First-principles data

## oxygen-vacancy–selenium complex near the interface of an amorphous SiO2 film on amorphous InGaZnO4, 1.3 Å into the amorphous InGaZnO4 from interface 1
HISS results
remark: one site in one model; includes a wider rearrangement of the stack; an unsure charge correction; the same calculation in HSE06 missed its lab check
+4/+2 trap level above the valence band edge of amorphous InGaZnO4: 2.44 eV
+4/0 trap level above the valence band edge of amorphous InGaZnO4: 2.52 eV